Computed values

MoO2I2(ads) → MoOI2(ads) + O(ads) on the Mo(111) surface
functional: rev-vdW-DF2
remark: this method puts whole depositions too far uphill; a bond is so stretched that an adsorbate may be little more than its pieces
ΔEr (each adsorbed species calculated separately): 0.14 eV

clean, fully strained Ge0.875Sn0.125(001)-2×1, lattice-matched in plane to Ge (strain −1.9%), reaction BH3(g) → BH2* + H* (dissociative adsorption) at the two atoms of one dimer (bare Ge and bare Ge), surface supercell of 2.56 nm²
functional: r2SCAN+rVV10
remark: not checked against measurements; one random arrangement of the alloy; other bonds change too
ΔE_rxn from the separated reactants to the product: -1.44 eV

reaction cyclo[C(CH2CH3)CH2CH2CH2CH]* → cyclo[C(CH2CH3)CH2CH2CHCH]* + H* on Ni/Si-terminated NiSi(010) (axes b < a < c)
functional: r2SCAN+rVV10//rev-vdW-DF2
remark: not checked against measurements
ΔEr (each adsorbed species calculated separately): 0.17 eV

elementary step CHOH* + * → COH* + H* on Al3Ti(110) with Al termination
functional: rev-vdW-DF2
remark: not checked against measurements
ΔEr (each adsorbed species calculated separately): 0.14 eV

clean W(110) surface, reaction HfCp(NMe2)3 → C11H22HfN3* + H* (by C-H scission; HfCp(NMe2)3 = (cyclopentadienyl)tris(dimethylamido)hafnium) at a full inhibitor layer of trimethylamine (bound by NMe3 → C3H8N* + ½ H2; 3.4 per nm²), supercell area of 1.48 nm²
functional: r2SCAN+rVV10
remark: not checked against measurements; a product has no bond to the surface, and might desorb; the inhibitors move aside, over an unknown barrier
reaction energy before product desorption, relative to the separated reactants: 0.59 eV

elementary step CH3OH* → CH3* + OH* on Rh(111) at an Cl precoverage of 6.0 nm⁻², A = 1.01 nm²
functional: optB88-vdW//rev-vdW-DF2
remark: not checked against measurements
ΔEr (each adsorbed species calculated separately): 0.29 eV

CH3C* + O* → CH2C* + OH* step on the (111) surface of Cu
functional: RPBE//rev-vdW-DF2
remark: not checked against measurements
ΔEr (each adsorbed species calculated separately): -0.14 eV

reaction CCCC* → 2 C2* on Al-terminated θ-CuAl2(001)
functional: optB88-vdW//rev-vdW-DF2
remark: not checked against measurements
ΔEr (each adsorbed species calculated separately): -0.06 eV

CH3C(CH)CHC(CH2)CH2* + O* → CH3C(C)CHC(CH2)CH2* + OH* step on the (10-15) surface of Ru
functional: optB88-vdW//rev-vdW-DF2
remark: not checked against measurements
ΔEr (each adsorbed species calculated separately): -0.13 eV

a-SiO2 with an OH site density of 4.1 sites/nm², reaction C4H7O2* + H* → C3H8 + CO2* at a full inhibitor layer of butanoic acid (bound by nPrCOOH + OH* → C4H7O2* + H2O; 3.4 per nm²), supercell area of 1.45 nm²
functional: r2SCAN+rVV10
remark: this method missed its lab check on layers' densities and losses; one patch of a glass that a learned potential made; the gaseous product is hardly bound there; the slab has a lower form
ΔE_rxn (adsorbed products): 2.78 eV

NH2/NH-terminated amorphous Si3N4 (4.3 NH2/nm², 4.3 NH/nm²), reaction N-H* + Hf(NEtMe)4 → N-Hf(NEtMe)3* + HNEtMe (Hf(NEtMe)4 = tetrakis(ethylmethylamido)hafnium), supercell area of 2.33 nm²
functional: optB88-vdW//r2SCAN+rVV10
remark: not checked against measurements; its edge-sharing tetrahedra may be unusually reactive; one patch of a glass that a learned potential made; the slab has a lower form
reaction energy before product desorption, relative to the separated reactants: -1.46 eV
reaction energy between isolated reactants and isolated products: -0.83 eV
ΔE_rxn (separated reactants → separated products, surface annealed): -1.12 eV
product desorption energy: 0.63 eV

the reaction CCN* → CN* + C* on Si-terminated NbSi2(10-12)
functional: RPBE//rev-vdW-DF2
remark: not checked against measurements; the surface itself rearranges
ΔEr (each adsorbed species calculated separately): 0.60 eV

reaction Ti(C6H6)2* → Ti(cyclo[CCHCHCHCHCH])(C6H6)* + H* on Si-terminated C54-TiSi2(111)
functional: optB88-vdW//rev-vdW-DF2
remark: this method puts whole depositions too far uphill
ΔEr (each adsorbed species calculated separately): -0.54 eV

the reaction OH* → H* + O* on Co/Si-terminated CoSi(100)
functional: r2SCAN+rVV10//rev-vdW-DF2
remark: not checked against measurements; the energy of spin polarization is rev-vdW-DF2's; the slab's lower magnetic state isn't used
ΔEr (each adsorbed species calculated separately): 0.24 eV

amorphous HfO2, reaction Hf-O + CH3OH → Hf-OCH3 + H-O of one molecule with one Hf-O bond, at one 2.17 Å bond picked as typical, with the attacked Hf bonded to 7 O, and the leaving O to 4 Hf at angles of 101°, 106° and 130° to the bond
functional: rev-vdW-DF2 on r2SCAN+rVV10 geometries
remark: the same calculation in r2SCAN+rVV10 missed its lab check on reaction energies; a learned potential made the glass; other bonds change too; the search is unsure in glasses with a metal; the attacked bond doesn't fully break
reaction energy ΔE referenced to the isolated molecule and the bare glass, negative if favorable: 3.12 eV

reaction SiCH3* + H* → CH4* + Si* on Si-terminated ZrSi2(021) (axes c < a < b)
functional: RPBE//rev-vdW-DF2
remark: not checked against measurements
ΔEr (each adsorbed species calculated separately): 0.42 eV